Simulation summary

α-quartz O2Si in P3221, no. 154, Si vacancy, overall spin moment 1 μB when the defect charge is -3, 0 μB when it is -4, metastable arrangement when it is -4 by r2SCAN meta-GGA (remark: an unsure charge correction; one vibration describes it poorly; such values missed their lab check) => Huang Rhys factor (charge -3, from the geometry of charge -4) 33, effective phonon energy (charge -3, along the -3/-4 configuration coordinate) 18 meV, Huang Rhys factor (charge -4, from the geometry of charge -3) 62, effective phonon energy (charge -4, along the -3/-4 configuration coordinate) 21 meV, emission width at 0 K (hole capture at charge -4) 0.50 eV
monoclinic HfO2 in P21/c, P on Hf's site, net spin 0 μB at charge +1 and 1 μB at charge 0, in a metastable form at charge +1 by DD-r²SCAN (remark: one charge is never the lowest (negative U); one vibration describes it poorly; from an extrapolated curve; such values missed their lab check) => Huang Rhys factor (charge 0, from the geometry of charge +1) 110